Calculated properties

cyclo[CH(CH(CH3)2)CH2CH2CH(CH3)CH2CH2] adsorbed on Ru(10-15) by r2SCAN+rVV10//rev-vdW-DF2 (remark: the same calculation in rev-vdW-DF2 missed its lab check on binding energies) -> harmonic Gibbs free energy of adsorption at 10 Pa and 200 °C -0.47 eV, harmonic Gibbs free energy of adsorption at 10 Pa and 300 °C -0.20 eV, harmonic Gibbs free energy of adsorption at 10 Pa and 400 °C 0.07 eV